DFT results

Crystal	Symmetry	Method	Density of states within about 0.2 eV of the Fermi level [states/eV per atom]
Ti$_{4}$Co$_{5}$Cu	P4/mmm	DFT (r2SCAN)	0.831